Formula & Symmetry & Theory & Remark & Result \\
\hline
rhombohedral Sr2NBr(10-14)/cubic PbS(110) & - & r2SCAN+rVV10 with HSE06 band edges & - & valence band offset of Sr2NBr with respect to PbS -0.772 eV; conduction band offset of Sr2NBr with respect to PbS 1.66 eV \\
cubic HfO2(110)/cubic RuGe(110) & - & r2SCAN+rVV10 with HSE06 band edges & - & valence band offset of HfO2 with respect to RuGe -3.14 eV; conduction band offset of HfO2 with respect to RuGe 1.74 eV \\
monolayer MgI2 stacked on monolayer PdSe2 & - & r2SCAN+rVV10 with HSE06 band edges & - & conduction band offset of MgI2 with respect to PdSe2 1.16 eV \\
Ca3WO6 (tricalcium tungstate) & P21/c, no. 14 & DFT (r2SCAN) & - & K0 132 GPa \\
I4/m Hf5Te4(100) on Pca21 ZrO2(100) & - & r2SCAN+rVV10 & this method failed a lab check: work of separation & separation work 1.10 J/m^2 \\
P63/mmc Ru(10-11) on Fd-3m C(100) & - & r2SCAN+rVV10 & this method failed a lab check: work of separation & separation work 4.93 J/m^2 \\
bcc Ta(110) on rutile RuO2(110) & - & r2SCAN+rVV10 & - & separation work 4.81 J/m^2; shortest interfacial contact distance 1.88 Å; V_CPD -0.439 eV \\
loellingite FeAs2(010)/cuprite Cu2O(111) & - & r2SCAN+rVV10 with HSE06 band edges & - & valence band offset of FeAs2 with respect to Cu2O 0.196 eV; conduction band offset of FeAs2 with respect to Cu2O -0.433 eV \\